Computed values

tetragonal Sn2AgCuBa (I-4m2); r2SCAN; volume: 25.6 Å³ per atom
orthorhombic BiIn5Mg4 (Pmmm); r2SCAN; unscreened plasma energy of free electrons: 6.98 eV; least unscreened plasma energy over polarisations: 6.75 eV; lowest plasmon: 11.54 eV; plasmonic quality −ε1/ε2 at 633 nm: 1.5; sunlight absorbed by an opaque piece: 15 %; daylight through a 10 nm film: 14 %
W2MnFe5B2 (P4/mbm); r2SCAN; volume: 10.6 Å³ per atom
BaAg2CrS4 (I222); r2SCAN; mean electron mass: 2.60 electron masses
LiPb2Br4Cl (C2/m); r2SCAN+rVV10; energy above hull: 24 meV/atom; cohesive energy: 3.18 eV/atom; density: 6.06 g/cm³; formation energy with spin-orbit coupling: -1.222 eV/atom
orthorhombic ordered VW0.75Mo0.25 (Pmmm); r2SCAN; colour CIELAB (L*): 80; colour CIELAB (a*): 0.00; colour CIELAB (b*): 1; colour CIELAB (C*): 1
NiPt3Sn (Pnma); r2SCAN; plasma frequency: 2.95 eV; rms Fermi velocity: 2.93 ×10⁵ m/s; resistivity times mean free path: 21.2 ×10⁻¹⁶ Ω m²; lowest plasma frequency: 2.28 eV; highest plasma frequency: 3.33 eV; resistivity times mean free path along best axis: 16.4 ×10⁻¹⁶ Ω m²
cubic strontium disilicide; r2SCAN; bulk modulus: 63 GPa [expt.: bulk modulus = 50.3 GPa (SrSi2 type)]
C10H9BrCuNS (P-1); HSE06; theoretical least direct gap: 3.24 eV; theoretical band gap with spin-orbit coupling: 3.19 eV
SrNi2O4 (P21/m); r2SCAN+U; magnetisation: 0.28 T
monoclinic BaAu2S4O16 (C2/m); r2SCAN; quadrupole coupling size (S): 8.06 MHz; highest NQR line (S): 4.41 MHz
monoclinic NiMgY (C2/m); r2SCAN; electrons per atom (filled shells, Y 4d): 2.4; band centre from the Fermi level (filled shells, Y 4d): -1.88 eV; electrons per atom (filled shells, Ni 3d): 9.0; band centre from the Fermi level (filled shells, Ni 3d): -1.82 eV